| Formula | Space group | System | Theory | Remark | Result |
|---|---|---|---|---|---|
| hexagonal Hf₂CSi | P6₃/mmc | V_Hf×, 32 atoms/cell | r2SCAN meta-GGA | - | density of states N(E) averaged over approximately EF ± 0.4 eV 0.291 states/eV per atom |
| CoNiCuSi | F-43m | - | DFT-LDA | - | density of states N(E) averaged over approximately EF ± 0.4 eV 0.606 states/eV per atom |
| monoclinic AlCuAg₂ | C2/m | - | DFT (PBEsol) | - | density of states N(E) averaged over approximately EF ± 0.4 eV 0.311 states/eV per atom |
| tetragonal Bi₈PdZnRh₂ | I4/mmm | - | HSE06 hybrid DFT | doubtful | density of states N(E) averaged over approximately EF ± 0.4 eV 0.285 states/eV per atom; RhPdBi₄–RhZnBi₄ mixing energy (P4/mmm endmembers as reference) -17.84 meV atom⁻¹ |
| trigonal MoW₄Ta | P-3m1 | W_Ta×, 36 atoms/cell | DFT (PBEsol) | - | density of states N(E) averaged over approximately EF ± 0.4 eV 0.446 states/eV per atom |
| hcp Cu | P63/mmc | under +1.5% of biaxial strain in the (0001) plane | HSE06 hybrid DFT | - | density of states N(E) averaged over approximately EF ± 0.4 eV 0.224 states/eV per atom |
| orthorhombic CoFe₃ | Cmmm | V_Co×, 32 atoms/cell | r2SCAN meta-GGA | - | density of states N(E) averaged over approximately EF ± 0.4 eV 0.509 states/eV per atom; spin polarization around the Fermi energy -49.41 %; total magnetization of the cell 77.1 μ_B; maximum local spin moment 2.977 μ_B |
| trigonal Al₄MgSr | P-3m1 | - | r2SCAN+rVV10 | doubtful | density of states N(E) averaged over approximately EF ± 0.4 eV 0.465 states/eV per atom |
| β-Nb2C | P-31m | Ti substituting for Nb, 1 in 18 | HSE06 hybrid DFT | - | density of states N(E) averaged over approximately EF ± 0.4 eV 0.377 states/eV per atom |
| PtPd14Bi | Amm2 | - | HSE06 hybrid DFT | - | density of states N(E) averaged over approximately EF ± 0.4 eV 1.085 states/eV per atom |
| cubic Cr₂₃C₆ | Fm-3m | Sc_Cr (12-fold site), 1 of 23 replaced | MS-B86bl | - | density of states N(E) averaged over approximately EF ± 0.4 eV 0.792 states/eV per atom |
| hexagonal NbS₂ | P-6m2 | - | r2SCAN+D3(BJ) | - | density of states N(E) averaged over approximately EF ± 0.4 eV 0.700 states/eV per atom |
| rhombohedral ZnNiIrSr | R3m | Niᵢ×, 32 atoms/cell | HSEsol | - | density of states N(E) averaged over approximately EF ± 0.4 eV 0.390 states/eV per atom |
| tetragonal Ag₂Pd₄La | I4/mmm | - | r2SCAN+D3(BJ)-ATM | - | density of states N(E) averaged over approximately EF ± 0.4 eV 0.365 states/eV per atom |
| rhombohedral AuPd₃Mg₄ | R-3m | Pd_Au×, 32 atoms/cell | DFT (PBEsol) | - | density of states N(E) averaged over approximately EF ± 0.4 eV 0.356 states/eV per atom |
| tetragonal SnRu₂U₂ | P4/mbm | Zn_Sn, 1 of 6 replaced | LDA+SOC | - | density of states N(E) averaged over approximately EF ± 0.4 eV 1.864 states/eV per atom |
| tetragonal Ir₃Ge | I4/mcm | - | optB88-vdW | - | density of states N(E) averaged over approximately EF ± 0.4 eV 0.686 states/eV per atom |
| cubic Zr₇Te | Fm-3m | - | BEEF-vdW | - | density of states N(E) averaged over approximately EF ± 0.4 eV 1.220 states/eV per atom |
| trigonal HfMnAs₂ | P-3m1 | V_Hf×, 32 atoms/cell | r2SCAN+rVV10 | - | density of states N(E) averaged over approximately EF ± 0.4 eV 0.291 states/eV per atom; spin polarization around the Fermi energy 21.41 %; total magnetization of the cell 32.38 μ_B; maximum local spin moment 4.161 μ_B |
| YAu2Al2 | I4/mmm | - | DFT (PBEsol) | - | density of states N(E) averaged over approximately EF ± 0.4 eV 0.501 states/eV per atom |
| Chevrel phase Mo₆CaSe₈ | - | - | BLYP | - | density of states N(E) averaged over approximately EF ± 0.4 eV 0.417 states/eV per atom |
| W2C | P-31m | Mo substituting for W, 1 in 18 | r2SCAN meta-GGA | - | density of states N(E) averaged over approximately EF ± 0.4 eV 0.532 states/eV per atom |
| monoclinic Al₂CuTi₃ | P2/m | - | vdW-DF3-opt2 | - | density of states N(E) averaged over approximately EF ± 0.4 eV 0.969 states/eV per atom |
| orthorhombic Al₄Co₂Ir | Cmmm | - | DFT (PBEsol) | - | density of states N(E) averaged over approximately EF ± 0.4 eV 0.477 states/eV per atom; isotropic shear modulus μ (Hill approximation) 94.19 GPa; Hill-averaged Young's modulus 239.2 GPa; ν_VRH 0.270; longitudinal wave speed cL in a polycrystal 6.360 km s⁻¹; S-wave velocity of the polycrystalline material 3.572 km s⁻¹ |